{"formula": "rubidium thallium copper fluoride RbTlCu2F6", "sg": "I422", "case": "at 4 GPa", "xc": "DFT-PBEsol", "lattice constant a [Å]": 5.675, "lattice constant c [Å]": 7.998, "density [g/cm³]": 6.844, "mean distance to the nearest neighbour [Å]": 2.143, "mean distance from the Tl site to its 12 nearest neighbours [Å]": 2.835}
{"formula": "calcium fluoride CaF2", "sg": "P63/mmc", "case": "at 12 GPa", "experiment": "CaF2 (Fm-3m) at ambient pressure: density = 3.18 g/cm³ (natural)", "xc": "hybrid DFT (HSE06)", "lattice constant a [Å]": 3.812, "lattice constant c [Å]": 5.171, "density [g/cm³]": 3.984, "mean distance to the nearest neighbour [Å]": 2.318, "shortest distance from F to its first shell of neighbours [Å]": 2.201, "longest distance from F to its first shell of neighbours [Å]": 2.586}
{"formula": "Fe3N8", "sg": "R-3m", "case": "spins parallel", "xc": "DFT-PBEsol", "lattice constant a [Å]": 6.419, "lattice constant c [Å]": 8.111, "density [g/cm³]": 4.812, "mean distance to the nearest neighbour [Å]": 1.434}
{"formula": "Sc5RhPd4", "sg": "P4/mmm", "xc": "DFT (r2SCAN)", "lattice constant a [Å]": 3.280, "lattice constant c [Å]": 16.42, "density [g/cm³]": 7.080, "mean distance to the nearest neighbour [Å]": 2.836}
{"formula": "PtAuAg2 intermetallic", "sg": "R-3m", "case": "+2.4% uniaxial strain along [0001]", "xc": "DFT (r2SCAN)", "lattice constant a [Å]": 2.823, "lattice constant c [Å]": 29.32, "density [g/cm³]": 14.96, "mean distance to the nearest neighbour [Å]": 2.823, "shortest distance from Ag to its first shell of neighbours [Å]": 2.823, "longest distance from Ag to its first shell of neighbours [Å]": 2.988}
{"formula": "MgV2P2O10", "sg": "C2/m", "case": "+1% uniaxial strain along [010]", "xc": "hybrid DFT (HSE06)", "lattice constant a [Å]": 8.818, "lattice constant b [Å]": 6.426, "lattice constant c [Å]": 6.338, "density [g/cm³]": 3.282, "mean distance to the nearest neighbour [Å]": 1.580, "shortest distance from V to its first shell of neighbours [Å]": 1.595}
{"formula": "Sn3S3Se2Te", "sg": "P3m1", "case": "+1.6% biaxial strain in the (0001) plane", "xc": "r2SCAN+D3(BJ)", "lattice constant a [Å]": 3.839, "lattice constant c [Å]": 18.31, "density [g/cm³]": 5.242, "mean distance to the nearest neighbour [Å]": 2.685, "shortest distance from Te to its first shell of neighbours [Å]": 2.894, "longest distance from Te to its first shell of neighbours [Å]": 2.894}
{"formula": "Sn2Ge3SSe4", "sg": "R3m", "xc": "hybrid DFT (HSE06)", "lattice constant a [Å]": 4.003, "lattice constant c [Å]": 52.79, "density [g/cm³]": 5.463, "mean distance to the nearest neighbour [Å]": 2.697, "shortest distance from Se to its first shell of neighbours [Å]": 2.661, "longest distance from Se to its first shell of neighbours [Å]": 3.081}
{"formula": "Ta5VPt2", "sg": "P-4m2", "case": "no spin", "xc": "DFT-PBEsol", "lattice constant a [Å]": 5.107, "lattice constant c [Å]": 5.031, "density [g/cm³]": 17.03, "mean distance to the nearest neighbour [Å]": 2.606}
{"formula": "Mg3NbAu4 intermetallic", "sg": "P4/mmm", "xc": "DFT (r2SCAN)", "lattice constant a [Å]": 3.109, "lattice constant c [Å]": 14.40, "density [g/cm³]": 11.38, "mean distance to the nearest neighbour [Å]": 2.831, "shortest distance from Au to its first shell of neighbours [Å]": 2.821, "longest distance from Au to its first shell of neighbours [Å]": 3.109}
{"formula": "HfTaSeTe3", "sg": "Pm", "xc": "r2SCAN+rVV10", "lattice constant a [Å]": 6.529, "lattice constant b [Å]": 3.762, "lattice constant c [Å]": 6.722, "density [g/cm³]": 8.260, "mean distance to the nearest neighbour [Å]": 2.719, "β of the conventional cell [°]": 90.51}
{"formula": "gold indium tin antimonide Au4InSn2Sb", "sg": "I4/mmm", "xc": "DFT (r2SCAN)", "lattice constant a [Å]": 5.696, "lattice constant c [Å]": 11.35, "density [g/cm³]": 11.38, "mean distance to the nearest neighbour [Å]": 2.820}
{"formula": "hafnium niobium molybdenum nitride Hf2Nb3MoN6", "sg": "Amm2", "xc": "DFT (r2SCAN)", "lattice constant a [Å]": 5.575, "lattice constant b [Å]": 3.003, "lattice constant c [Å]": 15.55, "density [g/cm³]": 10.40, "mean distance to the nearest neighbour [Å]": 2.193}
{"formula": "C22H17N", "sg": "C2", "case": "at 1 GPa", "xc": "HSE06+D3", "lattice constant a [Å]": 10.82, "lattice constant b [Å]": 11.43, "lattice constant c [Å]": 5.785, "density [g/cm³]": 1.373, "mean distance to the nearest neighbour [Å]": 1.126, "shortest distance from H to its first shell of neighbours [Å]": 1.078}
{"formula": "Co7Si", "sg": "Fm-3m", "xc": "DFT (r2SCAN)", "lattice constant a [Å]": 7.022, "density [g/cm³]": 8.454, "mean distance to the nearest neighbour [Å]": 2.483}
{"formula": "RhCo5Ni4 intermetallic", "sg": "P3m1", "case": "-0.75% biaxial strain in the (0001) plane", "xc": "DFT-PBEsol", "lattice constant a [Å]": 2.480, "lattice constant c [Å]": 20.09, "density [g/cm³]": 9.809, "mean distance to the nearest neighbour [Å]": 2.434, "shortest distance from Ni to its first shell of neighbours [Å]": 2.430, "longest distance from Ni to its first shell of neighbours [Å]": 2.590}
{"formula": "Ce4CuPt3In2", "sg": "Amm2", "xc": "DFT-PBEsol", "lattice constant a [Å]": 3.735, "lattice constant b [Å]": 10.90, "lattice constant c [Å]": 10.83, "density [g/cm³]": 10.84, "mean distance to the nearest neighbour [Å]": 2.839}
{"formula": "yttrium manganese nickel arsenide Y2MnNi4As3", "sg": "P-4m2", "xc": "DFT-PBEsol", "lattice constant a [Å]": 3.929, "lattice constant c [Å]": 9.828, "density [g/cm³]": 7.577, "mean distance to the nearest neighbour [Å]": 2.456}
{"formula": "scandium tantalum cobalt silicide ScTaCoSi2", "sg": "C2/m", "xc": "DFT (r2SCAN)", "lattice constant a [Å]": 9.502, "lattice constant b [Å]": 3.877, "lattice constant c [Å]": 9.105, "density [g/cm³]": 7.706, "mean distance to the nearest neighbour [Å]": 2.402, "β of the conventional cell [°]": 118.8}
{"formula": "MnAu2Ag6 intermetallic", "sg": "P-1", "xc": "DFT-PBEsol", "lattice constant a [Å]": 3.997, "lattice constant b [Å]": 6.346, "lattice constant c [Å]": 6.484, "density [g/cm³]": 12.28, "mean distance to the nearest neighbour [Å]": 2.809, "shortest distance from Au to its first shell of neighbours [Å]": 2.783}
{"formula": "Cu2ZnSnSe2Te2", "sg": "C2", "case": "+2.25% uniaxial strain along [001]", "xc": "DFT (r2SCAN)", "lattice constant a [Å]": 13.17, "lattice constant b [Å]": 5.864, "lattice constant c [Å]": 6.034, "density [g/cm³]": 5.795, "mean distance to the nearest neighbour [Å]": 2.493, "shortest distance from Se to its first shell of neighbours [Å]": 2.422}
{"formula": "InGa2NAsP", "sg": "Pm", "case": "Pm order with 67% unlike pairs", "xc": "DFT (r2SCAN)", "lattice constant a [Å]": 6.589, "lattice constant b [Å]": 3.801, "lattice constant c [Å]": 9.299, "density [g/cm³]": 5.335, "mean distance to the nearest neighbour [Å]": 2.205, "β of the conventional cell [°]": 90.03}
{"formula": "GeH3BCl5NSi", "sg": "P21/m", "case": "at 3 GPa", "xc": "HSE06+D3", "lattice constant a [Å]": 7.121, "lattice constant b [Å]": 6.519, "lattice constant c [Å]": 8.839, "density [g/cm³]": 2.477, "mean distance to the nearest neighbour [Å]": 1.675, "shortest distance from Si to its first shell of neighbours [Å]": 1.698}
{"formula": "Fe3Ni intermetallic", "sg": "P63/mmc", "case": "at 8 GPa", "xc": "DFT-PBEsol", "lattice constant a [Å]": 4.835, "lattice constant c [Å]": 3.882, "density [g/cm³]": 9.559, "mean distance to the nearest neighbour [Å]": 2.386, "mean distance from the Fe site to its 12 nearest neighbours [Å]": 2.403}